DFT results

DFT-r2SCAN predicts that a Zn atom (bonded to 3 O at 1.84 to 2.00 Å) in low-density a-InGaZnO4 model with ρ = 4.75 g·cm⁻³ (defect-free, quenched sample 7) (remark: such values missed their lab check; a learned potential made the glass) has an electric quadrupole interaction constant C_Q(⁶⁷Zn) of 50.1 MHz and an electric-field-gradient (EFG) asymmetry η of 0.63.

DFT-r2SCAN gives a defect of charge +2 consisting of holes self-trapped as a peroxide in an amorphous oxide of indium, gallium and zinc in the atomic ratio 2:1:2 (charge +2, as a peroxide ion, with O bonded to Zn at 1.98 Å, In at 2.30 Å, and O bonded to Ga at 1.96 Å, In at 2.15 Å) (remark: a learned potential made the glass) a d(O–O) of 1.495 Å, a highest local vibrational mode frequency of the defect (harmonic, frozen host) of 850 1/cm and a mean atoms-in-molecules (AIM) charge of that oxygen of -0.70 e.

DFT-r2SCAN predicts that Be-doped monoclinic HfO2 (P21/c) with Be on 3.12% of cation sites and charge-compensating vacancies on 1.56% of O sites (clamped to the polar phase's (001) plane at 0% biaxial strain, in its own lowest orientation, one quasi-random Hf31BeO63 cell) (remark: not checked against measurements) has a minimum pseudocubic lattice parameter of 5.045 Å, an intermediate pseudocubic lattice parameter of 5.248 Å and a largest of the three pseudocubic cell lengths of 5.271 Å.

DFT-r2SCAN predicts that hcp Ru (11-23)[1-100] symmetric tilt grain boundary containing P (substituting for Ru 1.7 Å from the boundary plane, one solute atom per 0.83 nm²) (remark: this method missed its lab check) has a solute segregation energy, referenced to a substitutional site in bulk Ru (negative values favour segregation) of -1.35 eV.